First-principles data

We ran PET-MAD-S 1.6+D3(BJ) (machine-learned potential) on cubic LiTaRuPb in #216 and found that its longitudinal sound velocity v<sub>l</sub> (polycrystalline) is 4.483 km s⁻¹, its v<sub>t</sub> (polycrystal) is 2.080 km s⁻¹ and its θ<sub>D</sub> from elastic constants is 277.6 K.